crystal & space group & system & method & result \\
\hline
ThCr2Si2-type Co2LaP2 & - & - & r2SCAN & ΔH_f -1.0 eV per atom \\
wolframite-type NbInO4 & - & - & r²SCAN+rVV10 & net spin moment 0.0 μB/atom \\
orthorhombic Ti2CaO5 & Pbam & (111) surface plane & r2SCAN & surface energy γ 1.1 J/m^2 \\
orthorhombic Pd2CaAs & Pnma & - & r²SCAN, for its lowest face & surface energy γ 0.85 J/m^2; Φ 3.92 eV \\